r2SCAN with the coupling to phonons run on CuPTi [#62] finished: r2SCAN Sommerfeld coefficient = 1.60 mJ/(mol K²)
r2SCAN with the coupling to phonons run on Ge2Hf3 [#127] finished: r2SCAN Sommerfeld coefficient = 11.17 mJ/(mol K²)
r2SCAN with the coupling to phonons run on NaPb4S5 [#87] finished: r2SCAN Sommerfeld coefficient = 12.30 mJ/(mol K²)
r2SCAN with the coupling to phonons run on Nb2MoGe [Ama2] finished: r2SCAN Sommerfeld coefficient = 4.98 mJ/(mol K²)
r2SCAN with the coupling to phonons run on NaInPb6 [P-6m2] finished: r2SCAN Sommerfeld coefficient = 23.01 mJ/(mol K²)
r2SCAN with the coupling to phonons run on RaSr3 [#221] finished: r2SCAN Sommerfeld coefficient = 10.38 mJ/(mol K²)
r2SCAN with the coupling to phonons run on NiSb3Zr5 [#193] finished: r2SCAN Sommerfeld coefficient = 25.37 mJ/(mol K²)
r2SCAN with the coupling to phonons run on tetragonal Pt2Si finished: r2SCAN Sommerfeld coefficient = 2.10 mJ/(mol K²)
r2SCAN with the coupling to phonons run on GePtZn [#131] finished: r2SCAN Sommerfeld coefficient = 5.28 mJ/(mol K²)
r2SCAN with the coupling to phonons run on Nb6SnSb [Pm-3] finished: r2SCAN Sommerfeld coefficient = 69.24 mJ/(mol K²)
r2SCAN with the coupling to phonons run on CuP2Si [#122] finished: r2SCAN Sommerfeld coefficient = 10.31 mJ/(mol K²)
r2SCAN with the coupling to phonons run on CaP2Ru2 [#139] finished: r2SCAN Sommerfeld coefficient = 3.78 mJ/(mol K²)
r2SCAN with the coupling to phonons run on CNb2Se2 [#164] finished: r2SCAN Sommerfeld coefficient = 3.07 mJ/(mol K²)
r2SCAN with the coupling to phonons run on CaPdSi3 [I4mm] finished: r2SCAN Sommerfeld coefficient = 5.65 mJ/(mol K²)
r2SCAN with the coupling to phonons run on Ag4CdLi2Ti3 [#123] finished: r2SCAN Sommerfeld coefficient = 19.36 mJ/(mol K²)
r2SCAN with the coupling to phonons run on HLaSi [#63] finished: r2SCAN Sommerfeld coefficient = 1.40 mJ/(mol K²)
r2SCAN with the coupling to phonons run on KTa2S4 [Pmm2] finished: r2SCAN Sommerfeld coefficient = 8.18 mJ/(mol K²)
r2SCAN with the coupling to phonons run on Be4ReSi [#216] finished: r2SCAN Sommerfeld coefficient = 8.58 mJ/(mol K²)
r2SCAN with the coupling to phonons run on NbRu2Zn [#225] finished: r2SCAN Sommerfeld coefficient = 12.30 mJ/(mol K²)